{"compound": "copper vanadium selenide CuV₄Se₈", "space_group": "F4̄3m, No. 216", "method": "r²SCAN", "Cu 3d PDOS per atom integrated over occupied states": 9.6, "occupied Cu 3d band center relative to the Fermi level [eV]": -2.20, "V 3d PDOS per atom integrated over occupied states": 3.7, "occupied V 3d band center relative to the Fermi level [eV]": -1.98, "Se 4p PDOS per atom integrated over occupied states": 4.5, "occupied Se 4p band center relative to the Fermi level [eV]": -3.00}
{"compound": "AcHg₂Al₂ intermetallic", "space_group": "P4/nmm, No. 129", "method": "r²SCAN", "Al 3p PDOS per atom integrated over occupied states": 2.6, "occupied Al 3p band center relative to the Fermi level [eV]": -3.18}
{"compound": "Hg3PuO2F6", "space_group": "Cmmm", "method": "r2SCAN+rVV10", "Hg 5d PDOS per atom integrated over occupied states": 9.8, "centroid of the occupied Hg 5d PDOS (E_VBM = 0) [eV]": -5.09, "Pu 6d PDOS per atom integrated over occupied states": 1.2, "centroid of the occupied Pu 6d PDOS (E_VBM = 0) [eV]": -4.89, "Pu 5f PDOS per atom integrated over occupied states": 4.7, "centroid of the occupied Pu 5f PDOS (E_VBM = 0) [eV]": -1.25}
{"compound": "PdAu₂In₂ intermetallic", "space_group": "R3̄m, No. 166", "method": "r²SCAN", "In 5p PDOS per atom integrated over occupied states": 2.2, "occupied In 5p band center relative to the Fermi level [eV]": -4.23}
{"compound": "TaPd₆Sn intermetallic", "space_group": "P4/mmm, No. 123", "method": "r²SCAN", "Ta 5d PDOS per atom integrated over occupied states": 3.6, "occupied Ta 5d band center relative to the Fermi level [eV]": -3.91, "Pd 4d PDOS per atom integrated over occupied states": 9.3, "occupied Pd 4d band center relative to the Fermi level [eV]": -3.67, "Sn 5s PDOS per atom integrated over occupied states": 1.4, "occupied Sn 5s band center relative to the Fermi level [eV]": -8.08}
{"compound": "CaYV2O6", "space_group": "P21", "method": "r2SCAN+U", "Y 4d PDOS per atom integrated over occupied states": 1.2, "centroid of the occupied Y 4d PDOS (E_VBM = 0) [eV]": -4.74, "V 3d PDOS per atom integrated over occupied states": 3.0, "centroid of the occupied V 3d PDOS (E_VBM = 0) [eV]": -3.33, "O 2p PDOS per atom integrated over occupied states": 5.0, "centroid of the occupied O 2p PDOS (E_VBM = 0) [eV]": -4.19}
{"compound": "thallium manganese indium bromide Tl₃MnIn₃Br₈", "space_group": "R3̄m, No. 166", "method": "r2SCAN+U+rVV10", "Tl 6s PDOS per atom integrated over occupied states": 1.9, "centroid of the occupied Tl 6s PDOS (E_VBM = 0) [eV]": -4.32, "Tl 6p PDOS per atom integrated over occupied states": 0.8, "Mn 3d PDOS per atom integrated over occupied states": 5.2, "centroid of the occupied Mn 3d PDOS (E_VBM = 0) [eV]": -4.04, "In 5s PDOS per atom integrated over occupied states": 1.9}
{"compound": "La6CoRh2Ir", "space_group": "R3", "method": "r²SCAN", "Rh 4d PDOS per atom integrated over occupied states": 8.4, "occupied Rh 4d band center relative to the Fermi level [eV]": -2.59, "Ir 5d PDOS per atom integrated over occupied states": 8.0, "occupied Ir 5d band center relative to the Fermi level [eV]": -2.69}
{"compound": "La₈RhIrPt₂ intermetallic", "space_group": "P2/m, No. 10", "method": "r²SCAN", "La 5d PDOS per atom integrated over occupied states": 2.1, "occupied La 5d band center relative to the Fermi level [eV]": -1.93, "La 4f PDOS per atom integrated over occupied states": 0.2, "occupied La 4f band center relative to the Fermi level [eV]": -2.35, "Rh 4d PDOS per atom integrated over occupied states": 8.3, "occupied Rh 4d band center relative to the Fermi level [eV]": -2.87}
{"compound": "RbSbO₂", "space_group": "C2/c, No. 15", "method": "r²SCAN", "Rb 4p PDOS per atom integrated over occupied states": 6.0, "centroid of the occupied Rb 4p PDOS (E_VBM = 0) [eV]": -10.30, "Sb 5s PDOS per atom integrated over occupied states": 1.4, "centroid of the occupied Sb 5s PDOS (E_VBM = 0) [eV]": -6.64, "Sb 5p PDOS per atom integrated over occupied states": 1.7, "centroid of the occupied Sb 5p PDOS (E_VBM = 0) [eV]": -3.32}
{"compound": "C₁₃H₁₄O₃S", "space_group": "P1̄, No. 2", "method": "r2SCAN+rVV10", "S 3p PDOS per atom integrated over occupied states": 4.0, "centroid of the occupied S 3p PDOS (E_VBM = 0) [eV]": -2.57}
{"compound": "Mg4NiSn", "space_group": "Immm", "method": "r²SCAN", "Ni 3d PDOS per atom integrated over occupied states": 9.1, "occupied Ni 3d band center relative to the Fermi level [eV]": -1.89, "Sn 5s PDOS per atom integrated over occupied states": 1.8, "occupied Sn 5s band center relative to the Fermi level [eV]": -7.60, "Sn 5p PDOS per atom integrated over occupied states": 4.3, "occupied Sn 5p band center relative to the Fermi level [eV]": -2.69}